Computed values

r2SCAN predicts that Tl on 3C-SiC(001) has an interface energy of 2.12 J/m². r2SCAN gives ruthenium aluminide on top of α-Ga2O3 (0001) an interface energy of 0.25 J/m². r2SCAN predicts that Pt3Ga on top of 3C-SiC (110) has an interface energy of 0.44 J/m². r2SCAN gives Au3In on top of silicon (001) an interface energy of 0.45 J/m². r2SCAN gives iridium monosilicide on top of α-Ga2O3 (11-20) an interface energy of -0.25 J/m². r2SCAN predicts that Pd5B2 on top of β-Ga2O3 (100) has an interface energy of 1.80 J/m². r2SCAN predicts that hafnium dihydride on top of zinc oxide (000-1) has an interface energy of -4.24 J/m². r2SCAN gives Pt on AlGaAs2(110) an interface energy of -1.50 J/m². r2SCAN predicts that YB12 on diamond(001) has an interface energy of 2.00 J/m². r2SCAN predicts that La4Rh3 on top of indium arsenide (001) has an interface energy of -1.30 J/m². r2SCAN predicts that YZn on top of O-terminated diamond (001) has an interface energy of -7.21 J/m². r2SCAN predicts that TiZn3 on top of gallium nitride (000-1) has an interface energy of 0.36 J/m².